Calculated properties

Q: What does PBE give for InN2Sc (space group #166)?
A: The volume is 12 Å³ per atom.

Q: What does optB88-vdW give for ReS2Se2W (space group #160)?
A: The density of states within about 0.2 eV of the Fermi level is 0.684 states/eV per atom.

Q: What does PBEsol give for Ge2S3Sn (space group #164)?
A: The volume is 21 Å³ per atom.

Q: What does CHGNet 0.3.0 (machine-learned potential) give for HgSSeZn (space group #160) (uniaxially strained by +1% along [0001])?
A: The volume is 25 Å³ per atom.

Q: What does LDA give for AlGaIn2O6 (space group #187) (uniaxially strained by +1.5% along [11-20])?
A: The computed band gap is 2.0 eV.

Q: What does GFN1-xTB (tight binding) give for NbS8W3 (space group #187) (ε_biax = -1.5% in the (0001) plane)?
A: The volume is 17 Å³ per atom.

Task: estimate the HSE06@PBE result for AlGaN2 (space group #156) (ε_biax = +0.75% in the (11-20) plane).
Answer: computed smallest direct gap 3.836 eV

Q: What does EAM (force field) give for Ni2Pt (space group #139)?
A: The lowest optical phonon at the zone centre (negative if imaginary) is 125.6 cm⁻¹.

Q: What does PBE+D3(BJ) give for CuGaSTe (space group #24) (biaxially strained by -2.4% in the (010) plane, cell otherwise fixed)?
A: The hole mass (harmonic mean over directions) is 0.162 m_e, the energy relative to the unstrained cell is 11.72 meV/atom and the mean in-plane stress, positive in tension is -3.830 GPa.

Q: What does PET-OMat-S (machine-learned potential) give for Ti2NiCN2 (space group P3m1)?
A: The formation energy is -0.8 eV per atom.

Task: estimate the PBEsol result for Mg3HgSTe3 (space group P3m1).
Answer: volume 31 Å³ per atom

Q: What does SevenNet-0 (machine-learned potential) give for Al3Ga3In2N8 (space group #8) (uniaxially strained by +1.5% along [001])?
A: The volume is 12 Å³ per atom.

Q: What does PET-OMat-S (machine-learned potential) give for In2SSe (space group #31) (under 2 GPa)?
A: The volume is 25 Å³ per atom.

Task: estimate the PBE result for HfO4V (space group #4) (ε_biax = +1% in the (010) plane).
Answer: net magnetic moment 0.2 μB per atom

Q: What does PBE give for AgMo (space group #65)?
A: The volume is 16 Å³ per atom.

Q: What does optB88-vdW give for NiPdSi2 (space group #99) (under 3 GPa)?
A: The density of states within about 0.2 eV of the Fermi level is 0.276 states/eV per atom and the mean Fermi velocity is 6.520 10⁵ m/s.

As measured, unstrained SiC (4H, P63mc) has a band gap of 3.2 eV (298 K).
Q: What does PBEsol give for 4H-silicon carbide (ε_biax = -1.2% in the (0001) plane)?
A: The computed band gap is 2.0 eV.

Q: What does PBEsol give for lithium niobate (space group #12) (uniaxially strained by +1.6% along [010], zero transverse strain) (remark: doubtful)?
A: The mean electron effective mass is 3.59 electron masses.

Q: What does SevenNet-l3i5 (machine-learned potential) give for AuCdSn2 (space group P-6m2) (+2.4% uniaxial strain along [11-20])?
A: The energy relative to the unstrained cell is 0.650 meV/atom and the uniaxial stress, positive in tension is 0.335 GPa.

Task: estimate the PBE result for Al2NiTa (space group #119) (uniaxially strained by -4.5% along [001]).
Answer: density of states within about 0.2 eV of the Fermi level 0.761 states/eV per atom, mean Fermi velocity 3.100 10⁵ m/s, energy relative to the unstrained cell 12.30 meV/atom and uniaxial stress, positive in tension -5.463 GPa

Q: What does PBEsol give for AlBN2 (space group P3m1)?
A: The lowest optical phonon at the zone centre (negative if imaginary) is 301.4 cm⁻¹ and the mean electronic relative permittivity is 4.941.

Task: estimate the MACE-MPA-0 (machine-learned potential) result for HfTiNb2N4 (space group P2/m) (remark: without LO-TO splitting).
Answer: highest zone-center phonon frequency 548 cm⁻¹

In the lab, CuCl (phase not stated) shows a band gap of 3.4 eV (4.2 K, direct).
Q: What does r2SCAN give for rock salt copper(I) chloride?
A: The computed band gap is 0.9 eV.

Task: estimate the PBEsol result for AlGa5N6 (space group #146) (uniaxially strained by +0.5% along [0001]).
Answer: hole mass (harmonic mean over directions) 0.533 m_e, energy relative to the unstrained cell 0.285 meV/atom and uniaxial stress, positive in tension 1.724 GPa

Task: estimate the PBE result for HfTa (space group P4/mmm).
Answer: density of states within about 0.2 eV of the Fermi level 1.393 states/eV per atom

Q: What does PBE give for Ba2CaTi3O9 (space group P4/mmm) (+1.5% biaxial strain in the (001) plane)?
A: The energy relative to the unstrained cell is 5.448 meV/atom and the mean in-plane stress, positive in tension is 4.608 GPa.

Task: estimate the MACE-MPA-0 (machine-learned potential) result for NbO8Rb3 (space group #121).
Answer: volume 18 Å³ per atom

Q: What does PBE give for Fe4Ge2Sc3Si2 (space group #71)?
A: The largest spin moment on one atom is 1.790 μB.

Q: What does MACE-MPA-0 (machine-learned potential) give for CdMg2S6Zn3 (space group #156)?
A: The bulk modulus is 60 GPa.

Q: What does HSE06@PBE give for Al2PSb (space group #156) (uniaxially strained by -2% along [11-20])?
A: The computed smallest direct gap is 0.797 eV.

Task: estimate the SevenNet-l3i5 (machine-learned potential) result for cobalt aluminide (space group #198) (uniaxially strained by -0.5% along [001]).
Answer: energy relative to the unstrained cell 0.182 meV/atom and uniaxial stress, positive in tension -0.946 GPa

Task: estimate the r2SCAN+SOC result for GeSnSTe (space group P4/mmm) (at 2 GPa).
Answer: volume 25 Å³ per atom